Q: What does r2SCAN+SOC give for the neutral point defect Va$_{Pb}$ (next to 4 C) in C$_{3}$GePb$_{4}$ (space group P$\bar{4}$m2) (supercell size: 32 atoms) (remark: doubtful)?
A: The electronic DOS in a window of about ±0.4 eV centered on the Fermi energy is 0.244 states/eV per atom.

Task: estimate the PBE result for the point defect In$_{Ge}$ in GeSi$_{3}$ (space group R$\bar{3}$) (1 out of 8).
Answer: electronic DOS in a window of about ±0.4 eV centered on the Fermi energy 0.160 states/eV per atom

Task: estimate the r2SCAN result for the neutral point defect Al$_{Pt}$ in Al$_{2}$LiPt (space group Fm$\bar{3}$m) (supercell size: 32 atoms).
Answer: electronic DOS in a window of about ±0.4 eV centered on the Fermi energy 0.179 states/eV per atom

Task: estimate the LDA result for Se$_{4}$SnTa (space group P$\bar{3}$m1).
Answer: electronic DOS in a window of about ±0.4 eV centered on the Fermi energy 0.331 states/eV per atom

Q: What does rev-vdW-DF2 give for the point defect Br$_{S}$ (site 4 of 4) in S$_{4}$TaW (space group P$\bar{3}$m1) (1 out of 24)?
A: The electronic DOS in a window of about ±0.4 eV centered on the Fermi energy is 0.313 states/eV per atom.

Q: What does PW91 give for the point defect Hf$_{Ti}$ (next to 6 N) in CN$_{2}$Ti$_{3}$ (space group P$\bar{3}$m1) (1 out of 12)?
A: The electronic DOS in a window of about ±0.4 eV centered on the Fermi energy is 0.371 states/eV per atom.

Task: estimate the LAK result for As$_{4}$PdPt (space group P2$_{1}$/c).
Answer: electronic DOS in a window of about ±0.4 eV centered on the Fermi energy 0.110 states/eV per atom

Q: What does PBEsol give for C$_{5}$Nb$_{2}$Ta$_{3}$ (space group I4/mmm) (remark: doubtful)?
A: The electronic DOS in a window of about ±0.4 eV centered on the Fermi energy is 0.337 states/eV per atom.